formula; case; method; remark; result
S in place of Si at the Σ = 5 (210) symmetric tilt grain boundary (tilt axis [001]) in fluorite NiSi2; energetically preferred site, 1.30 nm² of boundary area per solute atom; r²SCAN; -; "minimum S-Ni distance from the solute 2.30 angstrom; minimum S-Si distance from the solute 2.33 angstrom; Bader partial charge of the S impurity atom -0.96 e; Voronoi cell volume of the S solute 16.4 Å3"
S on the Al site at the coincidence interface between NiAl(110) and O-terminated α-quartz SiO2(0001); lowest-energy site, one solute atom per 1.74 nm², 15:8 surface unit cell match, twist angle 30°, SiO2 strain 2.9% and 0.8%; r²SCAN; "an idealized interface, with no sites tried inside the SiO2; the partner has distorted; a lower, rearranged form isn't counted"; "minimum S-Ni distance from the solute 2.14 angstrom; minimum S-Al distance from the solute 2.26 angstrom; Bader partial charge of the S impurity atom -1.01 e; Voronoi cell volume of the S solute 17.6 Å3"
S substituting for Ni at the coincidence interface of NiAl(110) with bcc Ta(110); ground-state site, 1 solute atom / 0.70 nm², 2:3 surface-cell match, in-plane rotation 0°, strain in Ta 0.1% and 0.1%; r²SCAN; an idealized interface, with no sites tried inside the Ta; "minimum S-Ni distance from the solute 2.16 angstrom; minimum S-Ta distance from the solute 2.37 angstrom; minimum S-Al distance from the solute 2.40 angstrom; Bader partial charge of the S impurity atom -1.73 e; Voronoi cell volume of the S solute 13.9 Å3"
S substituting for Ni at the (111) twin boundary in MnP-type NiSi; most stable site, one solute atom per 1.14 nm²; r²SCAN; -; "minimum S-Ni distance from the solute 2.23 angstrom; minimum S-Si distance from the solute 2.25 angstrom; Bader partial charge of the S impurity atom -1.22 e; Voronoi cell volume of the S solute 14.3 Å3"